Calculated properties

In2TiO3 (space group Pnma) by r2SCAN => lattice constant a 12.17 Å, lattice constant b 3.669 Å, lattice constant c 9.575 Å, density 5.056 g/cm³, mean distance to the nearest neighbour 2.010 Å, shortest distance between two atoms 1.786 Å
Pb3CdSnTe5 (space group Cm), Ag-on-Pb substitution (site 2 of 3), 1 of 9 replaced by PBEsol => lattice constant a 7.729 Å, lattice constant b 4.407 Å, lattice constant c 18.26 Å, mean distance from the doped site to its 6 nearest neighbours 3.012 Å, change in volume per atom -2.507 %